Hf2NbTe2 (I4/mmm)
functional: anisotropic Eliashberg theory in r²SCAN
anisotropic Eliashberg Tc (r2SCAN): 0.2 K

niobium(II) oxide (Pm-3m)
functional: anisotropic Eliashberg theory in r²SCAN
anisotropic Eliashberg Tc (r2SCAN): 3.2 K
experiment: superconducting temperature 1.25 K (NaCl type with ordered vacancies, broad transition)

ordered Zr₀.₂₅Ti₀.₇₅N (R-3m)
functional: anisotropic Eliashberg theory in r²SCAN
anisotropic Eliashberg Tc (r2SCAN): 12.3 K

AlTi₄N₃ MAX phase
functional: anisotropic Eliashberg theory in r²SCAN
anisotropic Eliashberg Tc (r2SCAN): 0.0 K

ZrIrSi (Pnma)
functional: anisotropic Eliashberg theory in r²SCAN
anisotropic Eliashberg Tc (r2SCAN): 4.8 K
experiment: superconducting temperature 2.04 K (C37 (Co2Si type))

TiNb2C2 (C2/c)
functional: anisotropic Eliashberg theory in r²SCAN
anisotropic Eliashberg Tc (r2SCAN): 6.2 K